DFT results

1. copper dialuminide (space group I4/mcm), vacancy-mediated Hf diffusion, replacing aluminum, with an aluminum-site vacancy as its partner: DFT (r2SCAN) q$_{Bader}$(Hf) at the transition state 1.27 e, transition-state hafnium magnetic moment 0.0 μ_B, relaxation volume at the saddle point -0.1 Å³, minimum Hf-Cu distance at the transition state 2.54 Å, minimum Hf-Al distance at the transition state 2.84 Å